With r²SCAN, we obtain for the Nb-vacancy pair (Nb_Mo–V_S) in 2H-molybdenum disulfide (P6₃/mmc) (2H polytype, at the measured lattice, charge -1, atom: S with 2 Mo at 2.37 Å and 1 Nb at 2.41 Å, 2.4 Å from the defect) (remark: the vacancy's electrons may be shared out unevenly) a Bader charge of S (ground state) of -0.74 e and a change in the Bader charge of S (from the perfect crystal) of -0.12 e.

Calculations on an S atom (bonded to Si and Ti of the surface) of reacted SO2 (split into 2 × O (on Si and Ti) and S (on Si and Ti)) on bare C54-phase TiSi₂(001) (coverage 0.64 × 10¹⁴ cm⁻²) with r2SCAN on r2SCAN+rVV10 geometries (remark: the thin slab distorts; the surface is metastable, as it has a lower form; other products may be lower) yield a Bader charge of S (ground state) of -1.05 e, a Bader charge of S (with the core hole, counting its charge) of -0.74 e and an adsorbate's gain of Bader electrons with the core hole (which overstates the charge transfer) of 0.71.